First-principles data

compound & symmetry & system & theory & volume [Å³/atom] \\
\hline
Nb$_6$As$_5$P & C2, #5 & - & PET-OMAD-S (machine-learned potential) & 17 \\
InGaSTe & Pmn2$_1$, #31 & -3% uniaxial strain along [100] & PBEsol & 25 \\